- Si(001)-(2×1) with all other surface sites capped by H, reaction B(CH3)3(g) → B(CH3)2* + CH3* (dissociative adsorption) at neighbouring atoms of two dimers in one row (bare Si and bare Si), 2.36 nm² cell: r²SCAN+rVV10 product-state bond length of the newly formed B–Si bond 2.02 angstrom, product-state bond length of the newly formed C–Si bond 1.89 angstrom
- amorphous SiO₂ surface model (OH coverage = 4.1 nm⁻²), band of the rock of SiH3 bonded to O (2 modes per cell) at the reacting site after the step O-H* + SiH3(NiPr2) → O-SiH3* + HNiPr2, 1.5 nm² cell: r²SCAN+rVV10 (remark: one small patch, and a learned potential made the glass; the product may have lower forms; less sure, as it couples to atoms that were held) portion of the band attributable to the stated motion 44 %
- monoclinic ZrO₂, tantalum–strontium defect pair (Ta_Zr–Sr_Zr), charge 0, spin 1/2, about C1 symmetry, nucleus: Ta with 7 O at 1.86 to 2.26 Å, part of the defect, 3.92 Å from the atom with the most spin: DD-PBE0 on HSE06 geometries (remark: transition-metal guests' couplings missed their lab check; this charge is never the stable one; the PAW potential made test molecules' isotropic parts too large; the isotropic part lacks core polarization) Fermi contact term of the ¹⁸¹Ta hyperfine coupling -0.36 MHz
- fluorinated m-HfO₂(-111) slab with F coverage of 18.3 nm⁻², one impact of a neutral 50 eV Xe atom, incident along the normal, on a line that passes 1.14 Å from F 1.0 Å above the top and 1.30 Å from Hf 0.5 Å below the top, slab at 0 K, at the moment of the greatest force on the projectile: r²SCAN+rVV10 on r²SCAN geometries (remark: not checked against measurements; one trajectory, not a mean) relative potential energy (reference: substrate at rest, projectile far from the surface) 19.99 eV
- bixbyite In₂O₃ (No. 206), magnesium–germanium defect pair (Mg_In–Ge_In), charge +1, spin 1/2, on the In site with 6 O at a mean 2.18 Å and the In site with 6 O at a mean 2.19 Å, about C1 symmetry, nucleus: In with 6 O at 2.11 to 2.29 Å, 2.29 Å from the atom with the most spin: PBEsol on HSE06 geometries (remark: a lower, rearranged state exists; the isotropic part lacks core polarization) isotropic hyperfine coupling constant a_iso for ¹¹⁵In -64.7 MHz, axial hyperfine parameter b for indium-115 (with A∥ = a + 2b) -1.96 MHz
- gaseous SiF4(py), name: tetrafluoro(pyridine)silicon: G0W0@ωB97X-D3(BJ)//ωB97X-D3(BJ) BE of occupied level 13 (levels counted from the highest, degeneracies grouped) 17.2 eV, BE of occupied level 14 (levels counted from the highest, degeneracies grouped) 17.4 eV, BE of occupied level 15 (levels counted from the highest, degeneracies grouped) 17.5 eV, BE of occupied level 16 (levels counted from the highest, degeneracies grouped) 19.2 eV, BE of occupied level 17 (levels counted from the highest, degeneracies grouped) 19.5 eV
- RuSi (No. 221), vacancy-mediated migration of gold, on Si's site, paired with a vacancy of Si: optB86b-vdW on r²SCAN geometries (remark: not checked against measurements; may not be converged with the cell's size) Eb(solute–vacancy), with Eb > 0 for attraction -0.07 eV
- BN (No. 216), interstitial germanium diffusion, path: the lowest for long-range travel, charge +2: DFT-HSE06 (remark: a rival form or path lies close; not checked against measurements) migration volume (positive if pressure raises the barrier) 0.1 Å3, dE_m/dε for in-plane biaxial strain, (001) plane (ε > 0 in tension, min. over orientations) -65 meV/%, dE_m/dε for in-plane biaxial strain, (001) plane (ε > 0 in tension, max. over orientations) 36 meV/%, minimum strain derivative of the migration barrier over orientations, uniaxial stress along [110] (tensile strain positive) -355 meV/%, (∂Em/∂ε)_max over orientations, uniaxial stress along [110], tension positive 290 meV/%
- amorphous InGaZnO_x (In/Ga/Zn molar ratio 1/1/4), Zn atom (bonded to 4 O at 1.95 to 2.05 Å) (the highest in coupling of 3 such), defect-free, quenched sample 5: r²SCAN with semicore states (remark: such values missed their lab check; a learned potential made the glass) ⁶⁷Zn quadrupole coupling C_Q (eQV_zz/h) 18.9 MHz
- Os (No. 194), interstitial fluorine atom (Fᵢ), most stable site, F next to 4 Os: DFT-r2SCAN minimum F-Os distance 1.94 angstrom, distance between the F atom and the closest Os site of the perfect lattice 1.50 angstrom
- AlH3 adsorbed on Al-terminated NiAl(100): r²SCAN+rVV10//rev-vdW-DF2 (remark: the same calculation in rev-vdW-DF2 missed its lab check on binding energies) Gibbs adsorption energy within the harmonic approximation at 200 °C and 10 Pa -1.95 eV, Gibbs adsorption energy within the harmonic approximation at 300 °C and 10 Pa -1.69 eV, Gibbs adsorption energy within the harmonic approximation at 400 °C and 10 Pa -1.44 eV
- Ir(111), with a quarter layer of O in fcc hollows (2×2), C atom (bonded to H, 2 C and Ir; one of 7 alike) of intact adsorbed (1,5-cyclooctadiene)(ethylcyclopentadienyl)iridium, coverage 0.98 per nm²: RPBE ΔSCF on r²SCAN+rVV10 geometries (remark: its lab check passed, but had no case like this; the hole is probably overscreened in this small cell; a charge-transfer final state, so the main line may lie higher) C 1s binding energy (referenced to the Fermi level, calibrated to one measured line) 284.67 eV
- near-interface Si dangling bond (three N neighbours) with an extra Br, SiO₂ on Si₃N₄, 6.8 Å into the amorphous Si3N4 from interface 1: DFT-r2SCAN (remark: one site in one model; the site was built around H, so may be tight; a lower structure may be missing; not checked against measurements) binding energy Eb referenced to an isolated Br atom, positive for a bound state, with the defect charge unchanged at +1 -0.22 eV, binding energy of Br relative to a free Br atom (positive if bound), Fermi level at the VBM of amorphous Si₃N₄ -0.15 eV, energy gain on capture of a free Br atom (positive if bound), Fermi level at the centre of the a-Si₃N₄ gap 1.63 eV, energy gain on capture of a free Br atom (positive if bound), Fermi level at the a-Si₃N₄ conduction band minimum 1.91 eV
- reactant adduct of the vapor-phase abstraction step AlH(CH₃)₂ + O → AlH(CH₂)(CH₃) + OH, triplet: ωB97X-D3(BJ) C-H internuclear distance for the bond broken in going from reactants to products 1.09 angstrom, Mayer bond order of the C–H bond broken in the reaction 0.95, distance between the O and H atoms that become bonded in the reaction 3.10 angstrom, bond order (Mayer) of the O–H bond formed on going from reactants to products 0.00
- wurtzite AlN (P63mc), Na on Al's site, charge +1, spin 3/2, about C3v symmetry: DD-PBE0 on HSE06 geometries sum of Al atomic spin populations -0.01 electrons, sum of N atomic spin populations 2.93 electrons, sum of Na atomic spin populations 0.08 electrons
- NbB₂ (No. 191), vacancy-mediated migration of scandium, on Nb's site, paired with a vacancy of Nb: PBEsol on r²SCAN geometries (remark: not checked against measurements; activation energies built on it missed their lab check) in-plane migration barrier, (001) plane 6.47 eV, upper-bound activation energy for migration in three dimensions 8.90 eV, E_saddle,max (solute hops) − E_min (solute–vacancy pair) 5.46 eV
- amorphous SiC:H dielectric whose H atomic fraction is 42% (represented by Si₄₀C₄₄H₆₀), reaction Si-H + CH3OH → Si-OCH3 + H2 of one molecule with one Si-H bond, at one 1.48 Å bond picked as typical, with the attacked Si bonded to 1 H, 1 C and 2 Si, and the leaving H to 1 Si: PBE0-D3(BJ) on r²SCAN+rVV10 geometries (remark: the glass is a bond-switching model) computed Eg(Γ) before the molecule arrives 4.57 eV, computed reactant-state energy gap of the cell at the Gamma point (molecule alongside) 4.60 eV, computed band gap Eg at Γ for the transition structure 4.17 eV, computed band gap Eg of the simulation cell (Γ point, product) 4.42 eV
- ZnTe, hydrogen–vacancy defect pair (Hᵢ–V_Zn), in its lowest form at each charge: DFT-HSE06 (remark: not checked against measurements) change in defect formation energy at -1.5% volumetric strain under hydrostatic deformation, charge state -1, Fermi level at the VBM -40 meV, change in defect formation energy at +1.5% volumetric strain under hydrostatic deformation, charge state -1, Fermi level at the VBM 29 meV, formation energy shift for q = -1 at EF = EV under -2% in-plane biaxial strain on (001), energetically preferred orientation -124 meV, formation energy shift for q = -1 at EF = EV under +2% in-plane biaxial strain on (001), energetically preferred orientation -77 meV, change in defect formation energy at -1% strain under uniaxial stress along [110] for charge state -1, most favorable orientation, Fermi level at the VBM -66 meV, change in defect formation energy at +1% strain under uniaxial stress along [110] for charge state -1, most favorable orientation, Fermi level at the VBM -22 meV
- Si–N bond cleavage in the silicon nitride cluster model Si(NH₂)(OH)₂-NH₂ by F⁻ with NH₄⁺ in aqueous solution, 3 further explicit waters, etchant at 1 mol/L, its parts already together, associative path: ωB97M-V/SMD//B3LYP-D4 (remark: this method missed its lab check) electronic energy of the pre-reaction complex with respect to the separated reactants -52.3 kJ/mol, electronic energy change from the separated reactants to the first transition state (forming the Si-F bond) -27.1 kJ/mol, relative electronic energy of the first intermediate (adduct, separated reactants = 0) -50.0 kJ/mol, electronic energy change from the isolated reactants to transition state 2 (hydrogen transfer) -31.4 kJ/mol, Eel(INT2, adduct) − Eel(separated reactants) -87.6 kJ/mol, electronic energy ΔE of the third TS (rupture of the Si–N bond) measured from the isolated reactants -46.3 kJ/mol
- Ru(10-10) with a terrace F density of 1.1 per nm², etch step *RuO + *F → RuOF(g) (the Ru is an adatom, and takes F from the terrace), 0.92 nm² cell: transition-state theory on r²SCAN+rVV10 (remark: not checked against measurements; its electronic state is in doubt; r2SCAN+rVV10's magnetism here may be an artefact; the products lie above the transition state) log10 of the rate constant for crossing the barrier (in s⁻¹) at 25 °C 7.0, log10 of the rate constant for crossing the barrier (in s⁻¹) at 250 °C 9.5, log10 of the rate constant for crossing the barrier (in s⁻¹) at 600 °C 10.8
- prereaction complex for the ligand exchange Hf(C₂H₅)F₃(g) + Zn(C₂H₅)₂(g) → Hf(C₂H₅)₂F₂(g) + Zn(C₂H₅)F(g), singlet: ωB97M-V//ωB97X-D3(BJ) (remark: not checked against measurements) H(298 K) − ΣH(free reactants, 298 K) -26.0 kJ/mol
- 4H-SiC (P63mc), Mg on Si's site next to Ti on Si's site, 4H polytype, charge -1, spin 1/2, on the quasi-cubic site of Si and the quasi-cubic site of Si, about C1 symmetry, nucleus: Mg with 4 C at 2.07 to 2.18 Å, part of the defect, 2.18 Å from the atom with the most spin: DD-PBE0 on HSE06 geometries CQ(²⁵Mg) 14.6 MHz, Voronoi spin population of the atom 0.050 electrons
- SiHCl₂(ads) on Si-terminated t-MoSi₂(112) (Br precoverage = 6.5 nm⁻²), 1.24 nm² cell: rev-vdW-DF2 (remark: the surface itself rearranges; the layer rearranges into a higher form than its reference, and a lower one may exist; the layer has a lower arrangement that the search missed) d_min(Si–Mo), adsorbate Si to surface Mo 2.51 angstrom, shortest adsorbate-surface Si-Si bond length 2.55 angstrom, d_min(H–Si), adsorbate H to surface Si 1.65 angstrom, r_max(Cl–Si), adsorbate-internal bonds 2.08 angstrom, Si–H bond length in the adsorbate 1.73 angstrom
- homogeneous gas-phase reaction of the Hf(N(CH₃)₂)4 precursor with SiHCl₃ (silylated product Hf(N(CH₃)₂)3(SiCl₃), byproduct HN(CH₃)₂): ωB97M-V//ωB97X-D3(BJ) Eckart tunneling correction factor for the highest transition state at 100 °C 1, Eckart tunneling correction factor for the highest transition state at 200 °C 1, Eckart tunneling correction factor for the highest transition state at 300 °C 1, Eckart tunneling correction factor for the highest transition state at 400 °C 1
- yttrium-doped tetragonal Hf₀.₂₅Zr₀.₇₅O₂ (space group P42/nmc) with Y on 12.5% of its cation sites and compensating vacancies on 3.12% of its O sites, stress-free, one quasi-random Zr21Hf7Y4O62 cell: r²SCAN+rVV10 (remark: this method missed its lab check; a more distorted form of the stress-free polar phase is lower) energy relative to the polar orthorhombic Pca2_1 phase -46.9 meV per formula unit
- am-Ga₂O₃, O atom (bonded to 4 Ga; 3.67 Å from the defect) at an O vacancy holding one H (charge -1; as H on metal; the missing O was bonded to 3 Ga; nearest metals Ga at 1.5 Å, Ga at 1.7 Å, Ga at 2.0 Å, Ga at 3.1 Å and Ga at 3.3 Å): HSE06 on r²SCAN geometries (remark: such values missed their lab check; a learned potential made the glass; metals trap two of the electrons) ¹⁷O quadrupolar coupling constant C_Q 1.48 MHz
- amorphous Ga-Zn oxide (Ga:Zn = 2:1), Ga atom (bonded to 4 O; 3.03 Å from the defect) at interstitial H (charge +1; as a hydroxyl; nearest metals Ga at 2.4 Å, Zn at 2.5 Å, Ga at 2.6 Å, Ga at 3.0 Å and Ga at 3.1 Å): DFT-r2SCAN (remark: not checked against measurements; a learned potential made the glass; without the cell's charged background, about 0.2 eV higher per unit of positive charge; with the core hole its sign may differ) initial-state Ga 1s core-level binding energy shift relative to the Ga average in the defect-free film 0.16 eV, defect-induced initial-state shift in the Ga 1s binding energy of the same atom 0.26 eV
- amorphous Ga-Zn-O with Ga:Zn = 1:2, Zn atom (bonded to 4 O; 2.86 Å from the defect) at interstitial H (charge +1; as a hydroxyl; nearest metals Ga at 2.2 Å, Ga at 2.4 Å, Zn at 2.5 Å, Zn at 2.7 Å and Zn at 2.9 Å): HSE06 on r²SCAN geometries (remark: such values missed their lab check; a learned potential made the glass) ⁶⁷Zn quadrupole coupling C_Q (eQV_zz/h) -29.4 MHz
- C substituting for Si at the metastable form of the coincidence interface of Si-terminated NiSi2(111) with N-terminated TiN(111), one solute atom per 0.88 nm², matched at 7:12 surface cells, rotated by 10.9°, TiN strained by -2.8% and -2.8%: DFT-PBEsol (remark: the same calculation in r2SCAN missed its lab check; an idealized interface, with no sites tried inside the TiN; the clean interface may be only metastable; the conductor would break within itself first; the fracture surfaces are metastable) solute-induced change in the work of separation per solute atom in the Rice-Wang model, solute on the NiSi₂ side after fracture (negative = embrittling) 0.13 eV
- MgO (Fm-3m), Hf on Mg's site, charge +1, spin 1/2, about D4h symmetry, nucleus: Mg with 6 O at 2.08 to 2.14 Å, 3.02 Å from the atom with the most spin, mean of 4 alike: DFT-HSE06 CQ(²⁵Mg) 1.13 MHz, asymmetry of the EFG tensor 0.69, Voronoi spin population of the atom 0.011 electrons, d-orbital spin population in the atom's PAW sphere 0.002 electrons
- gaseous SnH2Br, name: bromodihydridotin: binary-encounter-Bethe (BEB) theory on G0W0 levels//ωB97X-D3(BJ) (remark: not checked against measurements) position of the maximum in the electron ionisation cross-section 54 eV
- F-43m BAs with [S_As] = 1.1×10²¹ cm⁻³ (3.12% of As sites), periodic array of neutral dopants, at the undoped r2SCAN lattice: DFT-r2SCAN (remark: not checked against measurements) mean linear strain ε_lin if the fixed-cell constraint were released -0.155 %, fractional lattice constant change divided by dopant number density -1.36 Å3, computed lattice-strain contribution to the doping-induced band gap change -0.005 eV